## CoPd11Tl4H4 (I4/mmm), spin-restricted
DFT (r2SCAN) results
density: 12.65 g/cm³
cohesive energy: 3.56 eV/atom
states at Fermi level: 0.397 per eV per atom

## Sc2SiTe5 (C2/m)
r2SCAN+rVV10 results
density: 5.20 g/cm³
energy above competing phases: 58 meV/atom
cohesive energy: 4.12 eV/atom
states at Fermi level: 0.31 per eV per atom

## CdAl3Sb5 (P2_1)
DFT (r2SCAN) results
density: 4.68 g/cm³
energy above competing phases: 5 meV/atom
cohesive energy: 2.93 eV/atom

## Mo3B2C (Cmmm)
DFT (r2SCAN) results
density: 8.52 g/cm³
energy above competing phases: 58 meV/atom
cohesive energy: 6.49 eV/atom
states at Fermi level: 0.43 per eV per atom

## AcVGe3 (P6_3/mmc)
DFT-PBEsol results
density: 8.36 g/cm³
energy above competing phases: -4 meV/atom
states at Fermi level: 0.43 per eV per atom

## Nb5N4 (P31m)
DFT (r2SCAN) results
density: 8.29 g/cm³
states at Fermi level: 0.30 per eV per atom

## La2Ag2MgSe5 (C2/m)
r2SCAN+rVV10 results
density: 6.24 g/cm³
cohesive energy: 4.52 eV/atom

## Cu5Si3 (P1), spin-restricted
DFT (r2SCAN) results
density: 6.51 g/cm³
cohesive energy: 4.09 eV/atom
states at Fermi level: 0.207 per eV per atom

## Rh2SbTe6 (R-3)
r2SCAN+rVV10 results
density: 7.69 g/cm³
energy above competing phases: 21 meV/atom
cohesive energy: 3.62 eV/atom
states at Fermi level: 0.28 per eV per atom

## Ba4Bi2O9 (P2_1/c)
DFT (r2SCAN) results
density: 7.08 g/cm³
energy above competing phases: 13 meV/atom
cohesive energy: 4.67 eV/atom

## RbSmGaH7 (I4/mmm)
DFT (r2SCAN) results
density: 3.12 g/cm³
energy above competing phases: 269 meV/atom

## TiCO3 (P-3)
r2SCAN+U+rVV10 results
density: 3.06 g/cm³
energy above competing phases: 73 meV/atom
states at Fermi level: 0.03 per eV per atom

## SrAgSb (P6_3/mmc)
r2SCAN+rVV10 results
density: 6.27 g/cm³
energy above competing phases: -96 meV/atom
cohesive energy: 3.51 eV/atom

## TiMoPt2 (P2_1/m)
DFT (r2SCAN) results
density: 14.45 g/cm³
energy above competing phases: 129 meV/atom
cohesive energy: 6.03 eV/atom
states at Fermi level: 0.51 per eV per atom

## Sr3(BO3)2 (R-3c)
r2SCAN+rVV10 results
density: 4.33 g/cm³
energy above competing phases: -87 meV/atom
cohesive energy: 6.38 eV/atom

## LiAl2Cr3O6(CO3)2 (R-3)
DFT (r2SCAN) results
density: 3.83 g/cm³
cohesive energy: 5.70 eV/atom

## Sr2Y2Al3TaO12 (Pc)
DFT (r2SCAN) results
density: 6.06 g/cm³
cohesive energy: 6.66 eV/atom

## KTaMoO6 (P4bm)
r2SCAN+rVV10 results
density: 5.67 g/cm³
energy above competing phases: 52 meV/atom
cohesive energy: 6.13 eV/atom

## HgNiSe2 (P6_3/m)
r2SCAN+rVV10 results
density: 6.91 g/cm³
energy above competing phases: 227 meV/atom
cohesive energy: 2.86 eV/atom
states at Fermi level: 0.50 per eV per atom

## Mn3Co2Ge5 (Cmmm)
DFT (r2SCAN) results
density: 7.31 g/cm³
energy above competing phases: 92 meV/atom
cohesive energy: 3.94 eV/atom
states at Fermi level: 0.36 per eV per atom

## Si14Bi15Se6 (Cm), spin-restricted
r2SCAN+rVV10 results
density: 6.49 g/cm³
cohesive energy: 3.55 eV/atom
states at Fermi level: 0.077 per eV per atom

## Pd2HfO5 (P2/m)
DFT (r2SCAN) results
density: 8.31 g/cm³
energy above competing phases: 115 meV/atom
cohesive energy: 5.22 eV/atom
states at Fermi level: 0.19 per eV per atom

## HoMnFeCP (C2/m)
DFT (r2SCAN) results
density: 8.00 g/cm³
energy above competing phases: 103 meV/atom
states at Fermi level: 0.42 per eV per atom

## TiTcO4 (P21/c)
r2SCAN+U results
density: 5.39 g/cm³
energy above competing phases: 5 meV/atom